Calculated properties

With DFT (r2SCAN), we obtain for the chalcopyrite copper indium diselenide (1 1 0) surface [I-42d] (4.1 Å film) a mean distance to the nearest neighbour of 2.438 Å, a distance between the film's outermost nuclei of 2.712 Å and a shortest distance between two atoms of 2.328 Å.
Calculations on the (11-20) surface of CdZnSeTe [P3m1] (8.5 Å film) with DFT (PBEsol) yield a mean distance to the nearest neighbour of 2.522 Å, a distance between the film's outermost nuclei of 7.452 Å and a shortest distance between two atoms of 2.398 Å.